CaKP (No. 129) by diffusion Monte Carlo on cohesion (with LDA's fixed nodes) -> DMC atomization energy per atom 2.95 eV/atom
Ca3MgO4 (No. 65) by r²SCAN -> ΔH_f -3.07 eV/atom
CaCu2V2O8 (P-1) by r²SCAN+U -> maximum on-site magnetic moment 0.71 μ_B, μ_0M 0.00 T, energetic preference for ferromagnetism over the lowest-lying alternative ordering -6.6 meV per magnetic atom
quartz (O2Si) (No. 154) by diffusion Monte Carlo on cohesion (with LDA's fixed nodes, against r²SCAN) -> DMC correction to the cohesive energy 0.04 eV/atom
ZrNb7 (R-3m) by r²SCAN -> shear modulus G 19 GPa, E 55 GPa
HgK2S4Sn (No. 121) by r²SCAN -> volume 26.0 A^3/atom
GeIr2Y2(11-1) surface (No. 15) by r²SCAN -> work function 3.33 eV
Ba4Sr2Y3Sb3O18 (P1) by r²SCAN -> volume 14.7 A^3/atom